First-principles data

a free-standing (001) film of 6 cation layers cut from polar orthorhombic (Pca21) ZrO2 (polar axis c, 1×2 cell, with 2 × (OH⁻ added on the positive face and H⁺ added on the negative face), doped with 1 Al for Zr and 1 interstitial H per 53 Å² cell, dopants in the outermost cation layer at the polarization's negative face) was studied in r2SCAN+rVV10 (remark: not checked against measurements), where its mean change on doping in the bond vectors of cation layer 1 (counted from the polarization's positive face) equals 0.00 Å, its mean change on doping in the bond vectors of cation layer 2 (counted from the polarization's positive face) equals 0.01 Å, its mean change on doping in the bond vectors of cation layer 3 (counted from the polarization's positive face) equals 0.02 Å, its mean change on doping in the bond vectors of cation layer 4 (counted from the polarization's positive face) equals 0.04 Å, its mean change on doping in the bond vectors of cation layer 5 (counted from the polarization's positive face) equals 0.14 Å and its mean change on doping in the bond vectors of cation layer 6 (counted from the polarization's positive face) equals 0.45 Å.